compound & system & method & remark & result \\
\hline
(2×1)-reconstructed Si(100) surface with each dimer atom capped by a single H & band of the wag of CH2 bonded to C and Si (mixed with the rock of CH3 bonded to C; one mode per cell) at the reacting site after the step Si-H* + Si(nPr)(OMe)3 → Si-Si(nPr)(OMe)2* + MeOH, lateral cell size 1.2 nm² & r²SCAN+rVV10 & not checked against measurements; this method's intensities are noisy on Si and Ge, and weak ones by twofold or more; the product may have lower forms & out-of-plane IR intensity per cell 0.0 km/mol \\
step in which adsorbed CHCHC and adsorbed O react to give adsorbed CCHC and adsorbed OH on Ru(0001) & - & harmonic transition-state theory on rev-vdW-DF2 & this method missed its lab check on barriers & log10 of the forward rate coefficient in s⁻¹ per surface site at 200 °C, for unit coverages of the reactants -3.8; log10 of the forward rate coefficient in s⁻¹ per surface site at 300 °C, for unit coverages of the reactants -0.8; log10 of the forward rate coefficient in s⁻¹ per surface site at 400 °C, for unit coverages of the reactants 1.4; log10 of the site-normalized backward rate constant in s⁻¹ at unit coverages, 300 °C 5.7 \\